formula & space group & case & method & remark & result \\
\hline
amorphous SiO2 of low density & - & one CH4 molecule, at one cell's lowest site, centred 3.5 Å from the nearest atom of the undisturbed glass, closest contact H to O 2.76 Å, at rest & r2SCAN+rVV10 & the glass is a bond-switching model & harmonic wavenumber ν̃ of the highest-frequency guest mode in a rigid glass matrix 3140 1/cm; ω_harm of the guest (2nd highest mode, fixed host) 3130 1/cm; harmonic vibrational frequency of the guest's 3rd highest mode with the glass atoms frozen 3120 1/cm; 4th highest harmonic eigenfrequency of the guest with the glass immobilised 3010 1/cm; 5th highest harmonic eigenfrequency of the guest with the glass immobilised 1540 1/cm; 6th highest harmonic eigenfrequency of the guest with the glass immobilised 1540 1/cm \\
the gas-phase dissociative electron attachment e⁻ + CrO2(OH) → CrO(OH)⁻ + O & - & - & PBE0-D3(BJ)//ωB97X-D3(BJ) & not checked against measurements & reaction threshold energy from thermochemistry at 0 K 3.21 eV \\
the aqueous cleavage of the Ti-O bond of Ti(OH)3-OTi(OH)3 (a cluster model of TiO2) by HF2⁻ & - & 3 further explicit waters, etchant at 1 mol/L, a path on which the metal first binds the new group & ωB97M-V/SMD//B3LYP-D4 & this method missed its lab check; the metal has fewer neighbors than in many solids, so may react far more easily than its film; the metal may hold too few waters; ωB97M-V's barriers on metals are below measured ones; forms with a further bridge, which can be much lower, were left out & Gibbs free energy barrier at 25 °C (largest rise from the reactants or any preceding minimum) 50.0 kJ/mol; log10 of the pseudo-first-order Eyring rate constant per bond in s⁻¹ at 25 °C and 1 mol/L etchant 4.0 \\
gaseous Sn(NHtBu)4 & - & - & PBE0-D3(BJ) & - & permanent dipole moment 1.02 D; ε_HOMO -6.15 eV; theoretical HOMO–LUMO gap 5.76 eV; ZPVE 1448.7 kJ/mol; standard molar entropy S°_m(298 K) 774 J/(mol K); harmonic vibrational frequency of the most intense IR band 1251 1/cm \\
reaction Si(NH2)3(N(CH3)2) + H2O → CH3(NHCH3) + Si(OH)(NH2)3 in aqueous solution & - & 1 M undissociated species in pure water, implicit solvent only & DLPNO-CCSD(T)/CBS//B3LYP-D4 plus ωB97M-V/SMD solvation & checked against only a few measurements & Gibbs free energy of reaction at 25 °C -67.2 kJ/mol \\
IGZO & P2/m & Cr_Ga, cation-ordered cell, minimum-energy defect configuration for every charge state & DD-r2SCAN & not checked against measurements & E(0/+1) - E_VBM 2.27 eV; ∂(ε(+1/0) − E_VBM)/∂P 1 meV/GPa; ∂(E_CBM − ε(+1/0))/∂P 22 meV/GPa \\
Sc:ZrO2, tetragonal P42/nmc, 6.25% cation-site substitution with 1.56% compensating and 1.56% additional uncompensated O-site vacancies & - & fully relaxed, single Zr30Sc2O62 SQS & DFT (r2SCAN) & the same calculation in r2SCAN+rVV10 missed its lab check & energy relative to the polar orthorhombic Pca2_1 phase 10.5 meV per formula unit \\
amorphous WO3 with 4.1 OH per nm² (a model of tungsten's native oxide) & - & MoO2Cl2 adsorbed, 1.46 nm² cell & optB88-vdW//r2SCAN+rVV10 & not checked against measurements; one patch of a glass that a learned potential made & molecular ΔE_ads (negative for binding) -0.76 eV \\
Al(CH3)-covered Ni(111) & - & 0.85 nm² surface supercell & rev-vdW-DF2 & not checked against measurements & ΔEf per adsorbate at 1.2 nm^-2 vs. Al(s), CH4(g), H2(g), mean -0.95 eV; ΔEf per adsorbate at 3.5 nm^-2 vs. Al(s), CH4(g), H2(g), mean -0.99 eV; ΔEf per adsorbate at 4.7 nm^-2 vs. Al(s), CH4(g), H2(g), mean -1.00 eV; ΔEf per adsorbate at 5.9 nm^-2 vs. Al(s), CH4(g), H2(g), mean -1.01 eV; ΔEf per adsorbate at 7.1 nm^-2 vs. Al(s), CH4(g), H2(g), mean -0.99 eV; ΔEf per adsorbate at 8.3 nm^-2 vs. Al(s), CH4(g), H2(g), mean -0.96 eV \\
a-SiO2 with OH:Si = 1:6 (Si36O75H6 cell) & - & reaction Si-O + NH3 → Si-NH2 + H-O of one molecule with one Si-O bond, at the saddle point for breaking a typical 1.61 Å bond between the Si under attack (4 O neighbors) and the leaving O (2 Si neighbors, bond angle 156°) & r2SCAN+rVV10 & the glass is a bond-switching model & wavenumber of the imaginary mode with the remaining glass immobilised 417 1/cm; separation between the Si under attack and the departing O 2.41 Å; internuclear distance r between the attacked silicon and the nitrogen of the attacking molecule 1.80 Å; distance between the N of the molecule and the transferred H 1.18 Å; r(leaving O···transferred H) 1.30 Å \\
equilibrium in water between reactants [WO(O2)2(OH)(H2O)]⁻ + H2O2 and products [WO(HO2)(O2)2(H2O)]⁻ + H2O & - & ligand, in any protonation state: peroxide & r2SCAN-D4/SMD//B3LYP-D4 with no outer waters & not checked against measurements, and ωB97M-V/SMD's mean absolute error on binding constants is 8.1 log units; a structure keeps a stray imaginary mode & common logarithm of the reaction equilibrium constant at 25 °C -0.1 \\
cobalt disilicide & Fm-3m & off-center Ti on the Co site & DFT (r2SCAN) & - & point-defect relaxation volume from a 192-site supercell calculation 10.7 Å^3; nearest defect atom–Si distance 2.38 Å; off-center displacement of the Ti defect atom 0.90 Å; Bader charge on the Ti point-defect atom 1.13 e \\
acetylacetone (enol) adsorbed on fluorinated wurtzite ZnO(10-10), with 11.9 F per nm² & - & molecular adsorption, coverage 0.75 nm⁻² & HSE06-D3//r2SCAN+rVV10 & not checked against measurements; the surface is metastable, as it has a lower form; at best metastable, as a reacted form is lower in r2SCAN+rVV10; a bond of the surface opens & Ead (negative values indicate attraction to the surface) -1.20 eV \\
La-doped m-ZrO2 (P21/c), 12.5 cat% La, with 3.12% compensating O vacancies & - & +2% biaxial strain relative to the polar phase's (111) plane, lowest-energy orientation for this phase, one Zr28La4O62 SQS cell & r2SCAN+rVV10 & - & mass density 6.002 g/cm³; effective polar phonon frequency ω_eff 310 1/cm \\
molybdenum & Im-3m & Pd replacing Mo at the peak of the γ-surface path for a 1/2[1-11] displacement on (110) & PBEsol on r2SCAN geometries & not checked against measurements & E_seg at the site nearest the fault plane, negative for binding -0.882 eV \\
N vacancy in a stack of orthorhombic Hf0.5Zr0.5O2 between TiN(111) electrodes with 5.6 more O per nm² & - & 1.1 Å deep in the electrode from interface 1, site with 6 Ti nearest neighbours, areal density 6.3×10¹³ cm⁻² & LAK & one site in one model; not checked against measurements & E^f at EF of the metal electrode, vs. N2 molecules 3.27 eV \\